## orthorhombic WMo2VS8 (space group Pmm2)
LDA results
formation energy: -1.08 eV per atom

## trigonal TiS2 (space group P-3m1), +2.4% (0001) biaxial strain, out-of-plane dimension fixed
GFN1-xTB (tight binding) results
remark: doubtful: it relaxed to a cell whose proportions differ from the given one's by over 8%; without LO-TO splitting
highest zone-center phonon: 300 cm⁻¹

## trigonal Cu2SbBr (space group P3m1)
PBE+D4 results
formation energy: 0.01 eV per atom

## trigonal BaSr2Ti2SnO9 (space group P3m1), biaxially strained by +1% in the (11-20) plane
rigid-ion Morse (force field) results
energy relative to the unstrained cell: 2.586 meV/atom
mean in-plane stress, positive in tension: 3.200 GPa

## rhombohedral MgCdGe2O6 (space group R3)
SevenNet-l3i5+D3(BJ) (machine-learned potential) results
elastic constant C44: 52.55 GPa
Poisson's ratio (Hill average): 0.312
longitudinal speed of sound in a polycrystal: 6.590 km/s
transverse speed of sound in a polycrystal: 3.447 km/s
elastic Debye temperature: 521.0 K

## monoclinic In10GaSn (space group C2), +2.4% (001) biaxial strain, out-of-plane dimension fixed
r2SCAN results
computed band gap: 0.00 eV

## trigonal Cd4Zn4Te7Se (space group P3m1)
PET-OMat-S (machine-learned potential) results
remark: without LO-TO splitting
highest zone-center phonon: 179 cm⁻¹

## hexagonal WZrS2Te2 (space group P-6m2)
PBE results
density of states within about 0.2 eV of the Fermi level: 0.491 states/eV per atom

## hexagonal Na6MnTe4 (space group P6_3mc), magnetic ordering: ferromagnetic
RPBE results
remark: doubtful: it includes the strain energy of another functional's geometry
formation energy: -0.86 eV per atom

## orthorhombic Cu2InGaSe4 (space group Fmm2)
PBE results
volume: 24.0 Å³ per atom

## BN, 2D sheet
PET-OMat-S (machine-learned potential) results
formation energy: -1.33 eV per atom

## HfWO5 (space group Pmn21), -1% uniaxial strain along [100]
RPBE results
energy relative to the unstrained cell: 1.006 meV/atom
uniaxial stress, positive in tension: -2.199 GPa

## trigonal Cd2AsCl (space group P3m1), +2% [0001] uniaxial strain
PBEsol results
lattice constant a: 4.419 Å
lattice constant c: 6.892 Å
density: 4.776 g/cm³
mean distance to the nearest neighbour: 2.606 Å
shortest distance from Cd to its first shell of neighbours: 2.540 Å
longest distance from Cd to its first shell of neighbours: 2.781 Å

## orthorhombic Ga2AsSb (space group Pmm2), biaxially strained by +1% in the (001) plane
PBE results
lattice constant a: 4.283 Å
lattice constant b: 12.90 Å
lattice constant c: 5.908 Å
density: 5.131 g/cm³
mean distance to the nearest neighbour: 2.564 Å
shortest distance from Sb to its first shell of neighbours: 2.652 Å

## monoclinic Ta3NbCN3 (space group Cm)
PBEsol results
density of states within about 0.2 eV of the Fermi level: 0.310 states/eV per atom

## rhombohedral CdMnSe2 (space group R-3m), +0.75% [0001] uniaxial strain
PBE results
lattice constant a: 3.931 Å
lattice constant c: 19.62 Å
density: 6.172 g/cm³
mean distance to the nearest neighbour: 2.763 Å
shortest distance from Se to its first shell of neighbours: 2.726 Å
longest distance from Se to its first shell of neighbours: 2.872 Å

## orthorhombic MnFeNiO4 (space group Imma), under 7.5 GPa
PBEsol results
magnetic moment: 0.14 μB per atom

## YAl2Cu3O6 (space group C2/m)
PBEsol results
formation energy: -2.15 eV per atom

## B2 NiAl, biaxially strained by -0.75% in the (111) plane
PBE results
lattice constant a: 2.881 Å
density: 5.949 g/cm³
mean distance to the nearest neighbour: 2.489 Å
shortest distance from Ni to its first shell of neighbours: 2.489 Å
longest distance from Ni to its first shell of neighbours: 2.514 Å
strain normal to the (111) plane: 0.373 %
measured: unstrained NiAl (CsCl type, Pm-3m): a = 2.88 Å (298 K); unstrained NiAl (Pm-3m): density 5.86 g/cm³

## orthorhombic Mo3WS8 (space group Imm2), +1% [100] uniaxial strain
r2SCAN results
hole mass (harmonic mean over directions): 0.651 m_e

## trigonal ScGe2GaTe5 (space group P3m1), with the lattice vectors of ScGe2SbTe5
PBE results
density of states within about 0.2 eV of the Fermi level: 0.369 states/eV per atom

## orthorhombic RuMn (space group Cmmm)
optB88-vdW results
remark: not the ground state
computed band gap: 0.00 eV

## LuHf2TaO8 (space group I-4)
PBEsol results
electron effective mass: 1.85 electron masses

## In2TeSe, 2D sheet
r2SCAN results
computed band gap: 1.59 eV

## tetragonal Ca3Hg2 (space group P4/mbm), biaxially strained by +0.75% in the (110) plane
CHGNet 0.3.0 (machine-learned potential) results
energy relative to the unstrained cell: 0.394 meV/atom
mean in-plane stress, positive in tension: 0.274 GPa

## orthorhombic MnCoB2 (space group Pmn2_1), +0.5% [100] uniaxial strain
PBEsol results
longest distance from Co to its first shell of neighbours: 2.121 Å
mean transverse strain: -0.163 %

## trigonal In2O3 (space group P-3m1)
PBE results
remark: doubtful: it includes the strain energy of another functional's geometry
energy relative to the Ia-3 structure: 168.4 meV/atom

## β-Cu2HgI4 (space group I-42m), +2.4% biaxial strain in the (100) plane, other dimensions held
r2SCAN results
electron effective mass: 0.25 electron masses

## orthorhombic Ag3Cu3Sn2 (space group Amm2)
SevenNet-0 (machine-learned potential) results
shear modulus (Hill average): 13.45 GPa
Young's modulus (Hill average): 38.44 GPa

## GeHfO4 (space group P21/c)
MACE-MPA-0 (machine-learned potential) results
lowest optical phonon at the zone centre (negative if imaginary): 70.09 cm⁻¹

## wurtzite AlN (space group P6_3mc)
PBEsol results
static dielectric constant: 8.6
measured: static permittivity 8.9

## CdCl2 (space group R-3m)
PBE+D3(BJ) results
remark: doubtful
birefringence (extraordinary less ordinary index): -0.178